compound & symmetry & case & theory & result \\
\hline
Pb2MgSe2Te & P-3m1 & +2.4% uniaxial strain along [0001], other dimensions held & PBEsol & mean distance to the nearest neighbour 2.984 Å; shortest distance from Pb to its first shell of neighbours 3.088 Å; longest distance from Pb to its first shell of neighbours 3.195 Å \\
NbWMo$_2$S$_8$ & #44 & under biaxial strain of +1% in the (010) plane & r2SCAN+SOC & density of states within about 0.4 eV of the Fermi level 0.206 states/eV per atom \\
YSc$_2$InN$_4$ & #99 & 7.5 GPa & mBJ & hole mass (harmonic mean over directions) 0.471 m_e \\
GeSb$_2$SeTe$_3$ & - & isolated sheet, uniaxially strained by +0.5% along a shortest lattice vector & PBEsol & calculated smallest direct gap 0.459 eV \\
HfNb2VC4 & R3m & +0.5% biaxial strain in the (0001) plane & MACE-MPA-0 (machine-learned potential) & energy relative to the unstrained cell 0.922 meV/atom; mean in-plane stress, positive in tension 2.650 GPa \\
NbSnTe$_4$ & - & isolated sheet & PBE & density of states within about 0.2 eV of the Fermi level 0.346 states/eV per atom \\
Ca$_3$Pd$_6$NiP$_4$ & #12 & - & PBE & volume 17 Å³/atom \\
HfSSe & #10 & under biaxial strain of +0.75% in the (100) plane & GW (G0W0 from LDA) & calculated band gap 1.0 eV \\